Calculated properties

## amorphous phase of InGaZnO$_{4}$ (270 K/ps quench), O atom (neighbours Ga at 1.86 Å (which has 5 O), Ga at 1.86 Å (3 O), Ga at 2.16 Å (5 O); 3.13 Å from the defect) at an O vacancy (charge 0; the missing O was bonded to 1 In and 2 Ga; nearest metals Ga at 1.4 Å, Ga at 1.5 Å, In at 2.3 Å, In at 3.3 Å and In at 3.7 Å)
DFT-r2SCAN results
remark: not checked against measurements; a learned potential made the glass; includes a lasting rearrangement of the glass; with the core hole its sign may differ
O 1s binding energy shift without final-state effects, relative to the O average in the defect-free film: 0.11 eV
ΔE$_{B}$(O 1s, initial state) with respect to the same site in the defect-free cell: 0.77 eV